Br5ClCs2Sn [No. 107]; r2SCAN+rVV10; me* 0.41 m_0
Ge3Rh3Sc2Zr [No. 38]; DFT (r2SCAN); volume-normalized absorption cross section of a small nanosphere in water (400–700 nm) 13 μm²/μm³; volume-normalized absorption cross section of a small nanosphere in water (700–1350 nm) 5.6 μm²/μm³
Al2Pd4Sc3 [No. 164]; DFT (r2SCAN); zz component of the Al electric-field-gradient tensor in its principal axis system -0.38 ×10²¹ V/m²; asymmetry parameter of the electric field gradient at Al 0.00; magnitude of CQ(Al) 1.36 MHz; maximum aluminum nuclear quadrupole resonance (NQR) frequency 0.408 MHz
La3PdRh [No. 14]; DFT (r2SCAN); average La Bader charge 1.16 e; average Rh Bader charge -1.85 e; average Pd Bader charge -1.61 e
orthorhombic Cu2S4SiZn; r2SCAN shifted to the HSE06 gap; static index of refraction (electronic only) 2.49; high-frequency dielectric constant 6.21; index of refraction at 589 nm 2.62; static electronic birefringence 0.074; Δn at 589 nm 0.091; absorption threshold for vertical transitions at α = 1 μm⁻¹ 2.94 eV
Cl6HgRb2Zr [No. 148]; r2SCAN+rVV10; energy offset between the first and second valence bands 1.56 eV
RbNpF6 [R-3]; r2SCAN+U; F 2p PDOS per atom integrated over occupied states 5.4; normalized first moment of the occupied F 2p projected density of states about the VBM -3.29 eV
Li3NpV2S6 [C2/m]; DFT (r2SCAN); normalized first moment of the occupied S 3p projected density of states about the VBM -3.06 eV
Cl8Mn2NaRb3 [No. 164]; hybrid DFT (HSE06); magnitude of the largest Mn magnetic moment within atomic spheres 4.28 Bohr magnetons
Ni2PdPt3 [P4/mmm]; DFT (r2SCAN); intraband plasma frequency 6.66 eV; rms band velocity at the Fermi level 5.24 ×10⁵ m/s; ρ·λ 6.87 ×10⁻¹⁶ Ω m²; ωp,min 5.73 eV; largest principal plasma frequency 7.08 eV; ρλ along the most favorable axis 6.08 ×10⁻¹⁶ Ω m²
BeO6Si2Zn [No. 72]; r2SCAN shifted to the HSE06 gap; refractive index along the a axis at 589 nm 1.60; nb(589 nm) 1.56; refractive index nc at 589 nm 1.56
Al2HfTi3 [No. 164]; DFT (r2SCAN); nearest-neighbour bond length d(Ti–Al) 2.66 Å; nearest-neighbour bond length d(Hf–Ti) 2.83 Å